At the DFT-PBEsol level, GdNbO4 (P2/c, no. 13) shows a formation enthalpy of -3.2 eV atom⁻¹. According to PBEsol+DMFT, ZrTi2Co6P6 (Fmmm) has a maximum long-time d-shell magnetic moment in the paramagnetic phase of 0.262 μ_B, a max. instantaneous d moment of 1.642 μ_B and a QP mass enhancement of 1.440. At the GW (G0W0 from r²SCAN) level, an ordered In0.5Al0.5P0.5Sb0.5(010) slab (Cc, no. 9) (4.2 Å thick layer) shows a calculated Eg of 3.1 eV. According to DFT-r2SCAN, a Ba3Zn2P4(010) slab (C2/m, no. 12) (8.6 Å thick layer) has an ionization energy of 2.8 eV. At the DFT-r2SCAN level, Al substituting for Pt in A15 V3Pt (Pm-3n) (25% Al) shows a unit-cell parameter a of 4.777 Å, an average nearest-neighbor distance at the 12-coordinate dopant site of 2.640 Å and a relative change in volume per atom of -0.385 %. At the TM level, an ordered Si0.5Sn0.5(001) slab (Fmmm, no. 69) (d_slab = 21.9 Å, hydrogen termination) shows a work function of 4.1 eV. According to r²SCAN+D3(BJ)-ATM, a LaO(110) slab (I-43m, no. 217) (10.5 Å thick layer) has a work function of 2.3 eV. At the DFT-HSE06 level, Bi2O3 (P31c, no. 159) shows a calculated Eg of 2.5 eV. As measured, Bi2O3 (α, monoclinic, P21/c) has a band gap of 2.8 eV. At the PET-OMat-S (machine-learned potential) level, lithium incorporated on the zinc sublattice in Zr3IrRhAuZn3 (P3, no. 143) (on 1 of 9 sublattice sites) shows a substitution energy E_sub of 0.4 eV. According to DFT-HSE06, the (001) surface of AuAsTe (C2/m) (19.7 Å film) has a work function of 4.6 eV. At the DFT-r2SCAN level, bismuth incorporated on the selenium sublattice (site 4 of 4) in MgCd2SSe2 (Cm, no. 8) (on 1 of 12 sublattice sites) shows a substitution energy E_sub of 3.4 eV. At the DFT-HSE06 level, cobalt incorporated on the antimony sublattice (site 3 of 3) in hexagonal Sb2Te (on 1 of 24 sublattice sites) shows a DOS within ~0.4 eV of EF of 0.225 states/eV per atom. According to DFT-r2SCAN, the (10-10) surface of Ca2Au6Sb (P-3m1) (11.0 Å film) has a mean distance to the closest neighbouring atom of 2.806 Å, a film thickness measured between the outermost atomic centers of 9.518 Å and a shortest interatomic distance of 2.663 Å. At the r²SCAN+D3(BJ) level, ThOI2 (R3m, no. 160) shows a formation enthalpy of -2.7 eV atom⁻¹. In the lab, ThOI2 (phase not stated) shows a formation enthalpy of -237.6 kcal/mol (298 K). According to vdW-DF, Mg3Au4Sn (Im-3m, no. 229) has a DOS within ~0.4 eV of EF of 0.282 states/eV per atom. At the TM level, a neutral Sc interstitial in MgSc2MoO6 (R3) (40-atom cell, from the pure elements) (remark: doubtful: it includes the strain energy of another functional's geometry) shows a defect formation enthalpy ΔHf of -1.0 eV. At the MS-PBEl level, N substituting for C in Y2CS (R-3m) (1 in 7) (remark: doubtful: it includes the strain energy of another functional's geometry) shows a substitution energy E_sub of -2.4 eV. At the DFT-HSE06 level, ordered YbNi2As1.5P0.5 (Amm2, no. 38) shows a formation enthalpy of -0.8 eV atom⁻¹. According to DFT-r2SCAN, silver incorporated on the copper sublattice in ScAuCuGa (F-43m, no. 216) (on 1 of 8 sublattice sites) has a substitution energy E_sub of 0.1 eV. At the OFR2 level, CoPt8 (I4/mmm) shows a DOS within ~0.4 eV of EF of 1.139 states/eV per atom, a spin polarization near EF of -12.60 % and a largest atomic spin magnetic moment of 2.143 μ_B. At the DFT-HSE06 level, a CaMg5La2(100) slab (I4/mmm, no. 139) (5.0 Å thick layer) (remark: doubtful: the cells may differ in a second way, such as a distortion that only some of them made, so their differences needn't come from the stated change) shows a work function of 3.0 eV. According to DFT (LDA), a RbLiO(100) slab (Pnma, no. 62) (9.7 Å thick layer) has a calculated Eg of 1.2 eV. According to vdW-DF2, lead incorporated on the hafnium sublattice in Hf3Zn3N (Fd-3m, no. 227) (on 1 of 12 sublattice sites) has a DOS within ~0.4 eV of EF of 0.570 states/eV per atom. According to r²SCAN+D3(BJ)-ATM, oxygen incorporated on the nitrogen sublattice (site 2 of 2) in Hf4InN3 (P6_3/mmc, no. 194) (on 1 of 18 sublattice sites) has a DOS within ~0.4 eV of EF of 0.271 states/eV per atom. At the r²SCAN+D3(BJ) level, Sb substituting for Te (site 2 of 2) in Pt2SSe2Te (Pm) (1 in 4) shows a DOS within ~0.4 eV of EF of 0.206 states/eV per atom. According to DFT-r2SCAN, Be2Zn3SSe4 (I-4m2, no. 119) has a calculated Eg of 2.5 eV. According to DFT-r2SCAN, Ba3Sr2In4 (P-3m1, no. 164) has a V/N of 38 A^3/atom. According to DFT-HSE06, a 2D form of ordered MoS0.5SeTe0.5 (remark: doubtful) has an ionization energy of 5.8 eV. According to r²SCAN+SOC, gold incorporated on the iridium sublattice in ordered CaIrGa0.5Al0.5 (C2/c, no. 15) (on 1 of 8 sublattice sites) has a DOS within ~0.4 eV of EF of 0.405 states/eV per atom. At the DFT-HSE06 level, a L12 ZrAl3(111) slab (Pm-3m, no. 221) (9.4 Å thick layer) (remark: doubtful: it includes the strain energy of another functional's geometry) shows a γ_surf of 1.1 J/m². At the DFT-PBEsol level, a La2Pd6In(10-11) slab (P-3m1, no. 164) (15.5 Å thick layer) shows a work function of 3.0 eV. According to DFT-r2SCAN, a PdAgO2(001) slab (P2/m, no. 10) (8.4 Å thick layer) has a γ_surf of 1.1 J/m².